compound; case; theory; remark; result
amorphous HfO2 with 6.7 OH per nm²; "HfCl4 adsorbed on a full inhibitor layer of octylphosphonic acid (bound by OctPO3H2 + OH* → PC8H17O3* + H* + H2O; 5.0 per nm²), 1.19 nm² cell"; rev-vdW-DF2//r2SCAN+rVV10; "not checked against measurements; one patch of a glass that a learned potential made; the reference layer relaxed to a lower form"; molecular adsorption energy (negative if bound) -0.32 eV
clean (100)-oriented TiN surface; "tricarbonyl(trimethylenemethane)ruthenium adsorbed on a full inhibitor layer of octylphosphonic acid (bound by OctPO3H2 → PC8H18O3* + ½ H2; 5.0 per nm²), in-plane cell area 1.78 nm², pressure of the gas 10 Pa"; transition-state theory on rev-vdW-DF2//r2SCAN+rVV10; "not checked against measurements; with estimated vibrations"; log10(θ) at adsorption-desorption equilibrium for the intact molecule, 250 °C, reactions ignored -11.5